Simulation summary

Q: What does PET-MAD-S 1.6 (machine-learned potential) give for LaIrSb$_2$ (space group P4/nmm, no. 129)?
A: The average volume per atom is 24.9 Å^3/atom.

Q: What does r2SCAN+rVV10 give for W2V2SSe7 (space group P3m1) (on the lattice of W2Mo2SSe7)?
A: The mean nearest-neighbour (NN) spacing is 2.487 Å and the average V-site bond length (6 nearest neighbors) is 2.456 Å.

Q: What does r2SCAN meta-GGA give for Hf$_2$TaVC$_4$ (space group I4/mmm, no. 139)?
A: The E$_{form}$ is -0.82 eV per atom.

Q: What does HSE06 hybrid DFT give for Er$_2$CuAu (space group Fm-3m, no. 225) (remark: without LO-TO splitting)?
A: The highest phonon wavenumber at q = 0 (without LO–TO splitting) is 122 cm^-1.

Task: estimate the r2SCANh result for MgGa$_2$SiN$_4$ (space group I-42m, no. 121).
Answer: calculated smallest valence-to-conduction band gap at the same k-point 4.271 eV

Task: estimate the r2SCAN meta-GGA result for BaLaIr$_2$Ge$_6$ (space group Amm2, no. 38).
Answer: average DOS within approximately ±0.2 eV of the Fermi level 0.311 states/eV per atom, G$_{VRH}$ 55.43 GPa, VRH Young's modulus 140.6 GPa, isotropic Poisson ratio (VRH) 0.268, aggregate compressional wave velocity V$_P$ 4.446 km s⁻¹ and polycrystalline transverse sound velocity 2.503 km s⁻¹

Q: What does PBEsol+DMFT give for RuNi$_8$ (space group I4/mmm, no. 139)?
A: The largest long-lived d-shell local moment in the paramagnetic state is 0.474 μB, the largest instantaneous d-shell moment m$_{inst}$ is 1.593 μB and the quasiparticle mass enhancement is 1.889.

Task: estimate the MACE-MPA-0 (machine-learned potential) result for HfVAl$_2$ (space group P4/mmm, no. 123).
Answer: lowest optical phonon frequency at Γ (imaginary shown as negative) 129.8 cm^-1

Task: estimate the optB88-vdW result for PdPtAgS$_3$ (space group C2/m, no. 12).
Answer: E$_{form}$ -0.40 eV per atom

Q: What does PET-OMat-S (machine-learned potential) give for In3Al2P3As2 (space group R3m)?
A: The E$_{form}$ is -0.33 eV per atom.

Q: What does B3LYP give for Ca$_3$SeC$_3$ (space group P-6m2, no. 187) (remark: without LO-TO splitting)?
A: The highest phonon wavenumber at q = 0 (without LO–TO splitting) is 1739 cm^-1.

Q: What does HSE06+D3(BJ) give for HfSnTiSe$_6$ (space group Cm, no. 8)?
A: The E$_{form}$ is -1.03 eV per atom.

Q: What does HSE06 hybrid DFT give for CrAu$_5$ (space group Cmmm, no. 65) ((001) plane strained biaxially by -1.5%)?
A: The average DOS within approximately ±0.4 eV of the Fermi level is 0.219 states/eV per atom and the maximum site-projected spin moment is 4.106 μB.

Task: estimate the TM result for VRuSi (space group I4mm, no. 107).
Answer: average volume per atom 12.7 Å^3/atom

Task: estimate the r2SCAN meta-GGA result for ordered Sn$_{0.5}$Ge$_{0.25}$Si$_{0.25}$ (space group Pmm2, no. 25) ((001) plane strained biaxially by +0.75%).
Answer: calculated E$_g$ 0.00 eV

Q: What does DFT (PBEsol) give for Ca3STe2 (space group I4/mmm) (remark: without LO-TO splitting)?
A: The highest phonon wavenumber at q = 0 (without LO–TO splitting) is 249 cm^-1.

Q: What does DFT-LDA give for KAlTe$_2$ (space group I-42d, no. 122)?
A: The calculated E$_g$ is 2.02 eV.

Q: What does DFT (PBEsol) give for Na$_2$HgBr$_2$I$_2$ (space group P1, no. 1)?
A: The average volume per atom is 38.5 Å^3/atom.

Q: What does GFN1-xTB (tight binding) give for GeSiC (space group Imm2) (+3% uniaxial strain along [100]) (remark: without LO-TO splitting)?
A: The highest phonon wavenumber at q = 0 (without LO–TO splitting) is 544 cm^-1.

Q: What does r2SCAN+D3(BJ) give for Cd$_2$SCl$_2$ (space group P-3m1, no. 164)?
A: The average volume per atom is 22.8 Å^3/atom.

Q: What does TPSS give for Ti2SiC (space group P4/mmm) (+0.5% uniaxial strain along [100])?
A: The average DOS within approximately ±0.2 eV of the Fermi level is 0.195 states/eV per atom and the avg. Fermi velocity v$_F$ is 3.515 10⁵ m/s.

Task: estimate the optB88-vdW result for Y$_2$Mn$_2$CoCuGe$_4$ (space group C222, no. 21) (remark: doubtful: it includes the strain energy of another functional's geometry).
Answer: E$_{form}$ -0.49 eV per atom

Task: estimate the HSE06 hybrid DFT result for Fe$_3$PtNi$_2$ (space group Cmmm, no. 65).
Answer: total magnetic moment per atom 1.87 Bohr magnetons per atom

Task: estimate the r2SCAN+D3(BJ)+SOC result for La$_2$RhAuC (space group P4/mmm, no. 123).
Answer: average DOS within approximately ±0.2 eV of the Fermi level 0.435 states/eV per atom